First-principles data

When a single Ta atom adsorbed on monolayer MoSe2 is calculated with r2SCAN+rVV10, the adatom–Se bond length (shortest) at the lowest-barrier diffusion transition state is 2.48 Å, the height above the topmost atom of the clean surface at the saddle point of the lowest-barrier hop is 1.75 Å, the net Bader charge at the saddle point of the lowest-energy hopping path is 0.73 e and the abs(μ_spin) on the adatom (Hirshfeld, easiest-hop saddle) is 3.22 μB.